r2SCAN gives Hf3Ta3Sn5 (P63/mmc) (no spin) a calculated density of 12.23 g/cm^3, an atomisation energy per atom of 5.67 eV/atom and a D(E_F) of 0.353 per eV per atom. r2SCAN+rVV10 predicts that high-pressure monoclinic NbS3(100) surface has a γ_surf of 0.27 J/m^2. HSE06 predicts that Cd2 Fe2 S10 Zn5 (Pma2, #28) has a calculated band gap of 1.50 eV. r2SCAN gives Sr2VO4F (I41/amd) a calculated band gap of 4.10 eV. r2SCAN gives Ni3Pd13Te2 (C2/m) a V/N of 15.2 Å³ per atom. r2SCAN predicts that Al2 Cr3 Ge1 (P-3m1, #164) has a V/N of 14.8 Å³ per atom. r2SCAN gives Co1 Fe14 Ge1 (Cmmm, #65) a spin-spiral energy gain over the lowest collinear state of 0.0 meV per magnetic atom, a relative reduction in the energy cost of a spin twist due to competing magnetic couplings of 30 %, a deviation from collinearity of the nearest mutually rotated spins in the spin spiral of 0.00 degrees and a spin-spiral rotation angle per unit length of 0 ° per nm. r2SCAN predicts that Nb1 Ni1 (Pmc2_1, #26) (ISPIN = 1) has an E_f of -0.21 eV/atom. As measured, Nb1 Ni1 (phase not stated) has a formation enthalpy of -45.2 kJ/mol. r2SCAN+U gives Mn2Au2O5 (P-1) (remark: without spin-orbit coupling) a calculated band gap of 0.12 eV. r2SCAN predicts that H30 Li6 Mn5 Nb4(110) surface (I4, #79) (remark: perhaps lowered by a distortion) has a γ_surf of 0.60 J/m^2. r2SCAN gives Cu1 Mn2 Zn1 (P4mm, #99) a B_0 of 102 GPa. r2SCAN+rVV10 gives SnSe3 (P1) an E_f of -0.31 eV/atom. r2SCAN predicts that N1 Nb3 (C2/m, #12) has an E_f of -0.72 eV/atom. r2SCAN gives Al1 Fe2 Pa1(110) surface (Fm-3m, #225) a γ_surf of 1.31 J/m^2. r2SCAN+rVV10 predicts that Cl1 Cu2 H3 O3 (P2_1/m, #11) has a largest local moment of 0.69 μ_B, a μ_0M of 0.00 T and a ferromagnetic stabilization energy relative to the lowest competing magnetic order of -8 meV per magnetic atom. r2SCAN gives Al1 B4 Y1(11-24) surface (P6/mmm, #191) a γ_surf of 1.92 J/m^2. r2SCAN gives Co5 La4 Ru1 (C2/m, #12) a net magnetization of 0.00 μB per atom. r2SCAN+rVV10 predicts that Cr1 Nb1 P3 (P4/nmm, #129) has an E_f of -0.54 eV/atom. r2SCAN gives Lu1 O1 (Fm-3m, #225) a calculated band gap of 0.00 eV. PET-MAD, harmonic, on a structure that the potential relaxed and DFT didn't predicts that La1 Ni2 Te5 Y1 (P1, #1) has a lowest zone-center optical phonon frequency (MLIP, imaginary shown as negative) of 6 cm⁻¹, a highest zone-centre mode wavenumber from an ML force field neglecting LO/TO splitting of 252 cm⁻¹, a lowest vibrational wavenumber among modes that double the unit cell (machine-learned force field, negative when imaginary) of 3 cm⁻¹ and a phonon ω_max (MLIP) of 254 cm⁻¹. G₀W₀@HSE06 gives Li4 Nb1 O5 (P-1, #2) (start: HSE06) a G₀W₀(HSE06) fundamental gap of 3.19 eV, a smallest direct QP gap between same-spin bands from one-shot GW on HSE06 of 3.32 eV, a splitting between majority- and minority-spin conduction band edges in HSE06-based G0W0 of 0.00 eV and a valence band edge spin splitting (HSE06+G0W0) of 0.00 eV. PBEsol+DMFT at 600 K with a fixed double counting, paramagnetic predicts that Cr1 H2 (I4/mmm, #139) has a charge gap of the paramagnetic DMFT solution of 0.0 eV, a largest unscreened (instantaneous) local moment along one axis within DMFT of 3.11 μ_B and a largest dynamically screened local magnetic moment along a single axis in the paramagnetic phase (DMFT) of 2.62 μ_B. r2SCAN+rVV10 gives ordered GaAs0.8P0.2 (P-4m2, #115) a calculated density of 5.13 g/cm^3, a decomposition energy (negative if stable) of 4 meV atom⁻¹ and an atomisation energy per atom of 3.55 eV/atom. r2SCAN gives B2 Co13 Y3 (P6/mmm, #191) a net magnetization of 0.97 μB per atom. r2SCAN gives B2 Ga3 Nb1 (Pm, #6) a net magnetization of 0.00 μB per atom. HSE06 predicts that Ba5SrAuScHf2Ti2O18 (Cm) has a calculated smallest direct gap of 3.33 eV. r2SCAN+rVV10 gives Be1 Sb2 Si2 (Pmma, #51) a net magnetization of 0.00 μB per atom. r2SCAN+rVV10 predicts that Pt3 Sb5 Ti1 (P6_3/mmc, #194) has a V/N of 21.9 Å³ per atom. r2SCAN predicts that Mg1 O4 Tl2 (Fd-3m, #227) has a shear modulus μ of 43 GPa and an E of 116 GPa. HSE06 predicts that Cu1 Ni3 O4 (Cmmm, #65) has a calculated band gap of 2.49 eV. r2SCAN gives In6 Nb3 Si1 (P4bm, #100) a V/N of 22.4 Å³ per atom. r2SCAN predicts that Ba1 Ga3 O5 Sb1 (Pm, #6) has a V/N of 16.9 Å³ per atom.